Calculated properties

Crystal	Space group	System	Method	Formation energy with Fermi level in mid gap [eV]
wurtzite CdS	P63mc	Cd on S's site, in the growth that favours it most	r2SCAN+rVV10 with HSE06 band edges	1.51